Simulation summary

Calculations on HfH3 (hafnium trihydride) (No. 194) with DFT-r2SCAN yield a volume of 7 Å³ per atom.

With a model fitted to full electron-phonon transport (PBEsol, on bands fitted to HSE06's, with spin-orbit coupling), we obtain for Mg2Al2Se4S (No. 164) a p-type PF_max (averaged over directions, model fitted to full electron-phonon matrix elements) of 2.2 μW/(cm K²).

Calculations on Cu2HgSiSe4 (I-42m) with DFT-HSE06 yield a calculated direct band gap of 0.93 eV.

Calculations on CsTl4Bi3 (R-3m) with DFT-r2SCAN yield a crystallographic density Dx of 8.64 g cm⁻³, a decomposition energy (negative if stable) of 72 meV/atom, a cohesive energy of the solid of 2.09 eV atom⁻¹ and an electronic density of states at the Fermi level N(EF) of 0.35 per eV per atom.

With DFT-r2SCAN, we obtain for Rb2Cd3O4 (No. 15) an E_f of -1.3 eV atom⁻¹.

With HSE06 with spin-orbit coupling, we obtain for KBi3O4Cl2 (No. 38) a single-axis share of the spin texture at the conduction band minimum in HSE06 of 54 %, a CBM spin splitting (HSE06) of 251 meV, a HSE06+SOC band gap of 3.15 eV, a HSE06 spin splitting at the valence band maximum of 44 meV, a HSE06 conduction-band-edge Rashba constant of 1.52 eV Å and a HSE06-calculated overall uniaxial share of spin polarisation at the conduction band edge of 53 %.

Calculations on Zn2AlPS2 (P3m1) with r2SCAN+rVV10 yield a crystallographic density Dx of 3.55 g cm⁻³ and a cohesive energy of the solid of 3.69 eV atom⁻¹.

With isotropic Eliashberg theory in r2SCAN, we obtain for Pd3Cd (I4/mmm) a r2SCAN-based critical temperature within the isotropic Migdal–Eliashberg formalism of 0.0 K.

Calculations on ScGaS3 (No. 31) with DFT-r2SCAN yield a calculated bandgap of 2.0 eV.

Calculations on RbTaOCl4 (No. 75) with r2SCAN+rVV10 yield a crystallographic density Dx of 3.83 g cm⁻³, a decomposition energy (negative if stable) of 35 meV/atom and a cohesive energy of the solid of 4.63 eV atom⁻¹.

With r2SCAN, of the electrons alone, at long wavelengths, we obtain for La3CuSnS7 (No. 173) a refractive index of 2.606 and a refractive index anisotropy (Δn) of 0.051.

Calculations on LaAuGa (No. 109) with DFT-PBEsol yield an ω_log of 4.6 meV, a clean-limit London penetration depth of 105 nm, a ξ_clean of 16 nm, a Fermi-surface variation of the superconducting energy gap Δ of 39 % and a twice the first moment of the Eliashberg function α²F(ω) of 90 meV².